DFT results

[ωB97X-D3(BJ)] gaseous ZnH(OH)⁻, doublet, anion of: hydrido(hydroxo)zinc (remark: the ion is at best metastable): harmonic frequency 1 of 6 (lowest to highest) = 332 cm⁻¹, harmonic frequency 2 of 6 (lowest to highest) = 365 cm⁻¹, harmonic frequency 3 of 6 (lowest to highest) = 525 cm⁻¹, harmonic frequency 4 of 6 (lowest to highest) = 722 cm⁻¹, harmonic frequency 5 of 6 (lowest to highest) = 1560 cm⁻¹, harmonic frequency 6 of 6 (lowest to highest) = 3897 cm⁻¹